Simulation summary

Within r2SCAN, Sr2Mg7As6 (space group P-31m) is found to have a shear modulus of 36 GPa and a Young's modulus of 89 GPa. Within r2SCAN, Fe7Ni16B6 (space group F-43m) is found to have a shear modulus of 84 GPa and a Young's modulus of 223 GPa. Measurements on Mo2BC (Cmcm) find a Young's modulus of 460 GPa (orthorhombic). Mo2BC (space group Cmcm) was studied in PBEsol, where its shear modulus equals 201 GPa and its Young's modulus equals 504 GPa. Within r2SCAN, GaAl2N3 (space group I-4m2) is found to have a shear modulus of 125 GPa and a Young's modulus of 311 GPa. IrAsSe (space group R-3) was studied in r²SCAN+rVV10, where its shear modulus equals 114 GPa and its Young's modulus equals 281 GPa. Within r²SCAN+D4, Sc3Bi2I2 (space group R-3m) is found to have a shear modulus of 17 GPa and a Young's modulus of 42 GPa. MgTc2O8 (space group P-3m1) was studied in r2SCAN, where its shear modulus equals 14 GPa and its Young's modulus equals 35 GPa. Within r2SCAN, LiAl5O2N4 (space group Pmc2_1) is found to have a shear modulus of 99 GPa and a Young's modulus of 246 GPa. Ta6B4C5 (space group C2/m) was studied in r2SCAN, where its shear modulus equals 196 GPa and its Young's modulus equals 488 GPa. Within r²SCAN+rVV10, Li2CaMg2GeTe2 (space group R-3m) is found to have a shear modulus of 31 GPa and a Young's modulus of 74 GPa. CsY14Ge12Te2 (space group Immm) was studied in r2SCAN, where its shear modulus equals 40 GPa and its Young's modulus equals 99 GPa. CsNb3Sb5 (space group P6/mmm) was studied in r²SCAN+rVV10, where its shear modulus equals 19 GPa and its Young's modulus equals 48 GPa.